Computed values

In2NP in Cm, No. 8 by HSE12s -> calculated energy separation between the highest filled and lowest empty states 0.000 eV
AsIn3Sb2 in P-4m2, No. 115, Si_In center (site 3 of 4), sublattice concentration 1/12 by vdW-DF-cx -> calculated energy separation between the highest filled and lowest empty states 0.000 eV
Pb3O4 in P42/mbc, Bi substituting for Pb (6-fold site), 1 in 12 by HSE06 hybrid DFT -> calculated energy separation between the highest filled and lowest empty states 0.658 eV, total spin moment per cell 1 μ_B, highest spin moment of any atom 0.177 μ_B
Se3Tl2Zr in P21/m, No. 11 by DFT-LDA -> calculated energy separation between the highest filled and lowest empty states 0.106 eV
K2S4SrZn2 in C2/m, No. 12, V_K× center, 27-atom simulation cell by DD-RSH-CAM -> calculated energy separation between the highest filled and lowest empty states 0.000 eV
As8Ga5In3 in Pm, No. 6, V_In× center (site 1 of 3), 32-atom simulation cell by DFT-LDA -> calculated energy separation between the highest filled and lowest empty states 0.000 eV
AsCd4P2Rb in R-3m, No. 166, H_i× center, 32-atom simulation cell by DFT (PBEsol) -> calculated energy separation between the highest filled and lowest empty states 0.000 eV
As4Se3 in R-3m, Pb substituting for As (3-fold site), 1 in 28 by HSE06+D3(BJ) -> calculated energy separation between the highest filled and lowest empty states 0.000 eV
stannite-type Cu2GeSe4Zn by HSE06 hybrid DFT -> calculated energy separation between the highest filled and lowest empty states 0.891 eV
AlIn4N5 in R3m, No. 160 by WC -> calculated energy separation between the highest filled and lowest empty states 0.069 eV
As3Ga4Sb in P1, No. 1, Sn_Ga center (site 8 of 8), sublattice concentration 1/16 by r2SCAN+rVV10 -> calculated energy separation between the highest filled and lowest empty states 0.000 eV
Zr4Co24GaSi13 in P-6 by HSE06 hybrid DFT -> calculated energy separation between the highest filled and lowest empty states 0.000 eV
antiperovskite Ca3SnO in Pm-3m, Y substituting for Ca, 1 in 21 by r2SCAN+D3(BJ)+SOC -> calculated energy separation between the highest filled and lowest empty states 0.000 eV
AgCsS3Te in P21/c, No. 14, Mg_Ag center, sublattice concentration 1/4 by DD-RSH-CAM -> calculated energy separation between the highest filled and lowest empty states 0.000 eV, highest spin moment of any atom 0.149 μ_B
Pb2SeSn2Te3 in P1, No. 1, V_Te× center (site 2 of 3), 32-atom simulation cell by HSE06 hybrid DFT -> calculated energy separation between the highest filled and lowest empty states 0.193 eV
KH2N in P21212, neutral H vacancy, 32-atom cell by DFT (PBEsol) -> calculated energy separation between the highest filled and lowest empty states 0.574 eV